CaCO3 (R-3c): theory against experiment

Lattice thermal conductivity at 300 K: calculated: Boltzmann equation in PET-MAD, on a structure that the potential relaxed and DFT didn't, by the Boltzmann equation in a learned potential 3.55 W/(m K) | lab: 3.59 W/(m K) (thermal conductivity, calcite, average over directions); 4.5 W/(m K) (thermal conductivity, calcite, ceramic, 298 K)